Nb2Ta3C5 (C2/m, No. 12), V(Nb)× center, supercell size: 30 atoms; DFT-PBEsol; average DOS within approximately ±0.4 eV of the Fermi level 0.274 states/eV per atom
tetragonal SrHfO3 (I4/mcm); DFT-PBE; heat of formation -3.4 eV atom⁻¹ [expt.: SrHfO3 (monoclinic): formation enthalpy = -3.787 eV/atom]
CoSBr (Pmmn); vdW-DF-cx; mean atomic volume 19 Å³/atom
Al2Cu (P-3m1), (0001) surface, 12.4 Å film; optB88-vdW (remark: doubtful: it includes the strain energy of another functional's geometry); surface formation energy 1.2 J/m2
Be2CsBO3F2 (R32, No. 155), V(F)× center, vs. pure elements, 36 atoms/cell; DFT-PBEsol; ΔE_f 6.7 eV
Zn4SSeTe2 (P3m1); DFT-PBEsol; directional harmonic mean hole mass ⟨1/m_h*⟩⁻¹ 0.234 m_e; G_H 26.12 GPa; VRH Young's modulus 68.25 GPa; second-order elastic constant C11 94.94 GPa; second-order elastic constant C12 42.93 GPa
HfSn3S8 (Cm), Bi substituting for Sn (site 3 of 3), 1 in 6; DFT-PBE (remark: doubtful: the moment doesn't fit the electron count, so bands are partly filled on this k-mesh); total magnetic moment per cell 0.671 μB; largest local magnetic moment (spin contribution) 0.100 μB
Zn2MgTe3 (P3m1, No. 156), (11-20) surface, slab thickness = 8.7 Å; HSE06@PBE; ionization energy 5.9 eV
CdPbSSe (R3m, No. 160); DFT (LDA); theoretical widest band gap in the vicinity of the Fermi level 0.508 eV; theoretical highest occupied to lowest unoccupied eigenvalue gap 0.508 eV
LiCa3MgB3N6 (R-3m); DFT (LDA); m_e* 0.40 m_e
karrooite (magnesium dititanate) (Cmcm, No. 63), (001) surface, slab thickness = 10.1 Å; DFT-PBE; CBM depth below vacuum 3.9 eV
FeAgAs (P4/nmm, No. 129), (001) surface, slab thickness = 12.0 Å; DFT-PBEsol (remark: doubtful); mean distance to the closest neighbouring atom 2.446 Å; separation of the film's two opposite outermost atomic planes 9.866 Å; minimum interatomic distance 2.330 Å